| crystal | system | method | remark | smallest pseudocubic lattice constant [angstrom] | middle pseudocubic lattice parameter [angstrom] | longest pseudocubic lattice constant [angstrom] |
|---|---|---|---|---|---|---|
| Hf₀.₅Zr₀.₅O₂ in the tetragonal P42/nmc structure with Gd replacing 6.25% of the cations, charge-balanced by vacancies on 1.56% of the O sites | in-plane cell vectors of the polar phase's (001) plane scaled by -1% biaxial strain, own orientation of lowest energy, one special quasi-random Hf₁₅Zr₁₅Gd₂O₆₃ cell | DFT (r2SCAN) | not checked against measurements; the tetragonal cell is distorted, and is tetragonal only on average | 5.020 | 5.219 | 5.231 |
| Y-substituted m-phase ZrO₂ (P21/c) with an Y cation fraction of 18.8% and a compensating O-vacancy fraction of 4.69% | fully relaxed Zr₂₆Y₆O₆₁ supercell, one special quasi-random structure | DFT (r2SCAN) | - | 5.222 | 5.244 | 5.364 |